formula  symmetry  theory  remark  result
PbHg2ZnTe2S2  Pmm2  SCAN  doubtful: it includes the strain energy of another functional's geometry  mixing energy relative to PbHg2ZnTe4 and PbHg2ZnS4 in the Pmm2 structure 63.16 meV atom⁻¹
Ti2Mn3Fe  R-3m  DFT (r2SCAN)  doubtful  lowest ω_opt(Γ) (< 0 if imaginary) 170.9 1/cm